DFT results

When β-gallium nitride is calculated with DFT-r2SCAN, the B0 is 195 GPa. In experiments on GaN (P63mc), the bulk modulus is 200 GPa. When P substituting for Ge in Si3C2Ge (space group I-4m2) (1 in 5) is calculated with DFT-r2SCAN (remark: doubtful), the cell length c is 14.41 angstrom.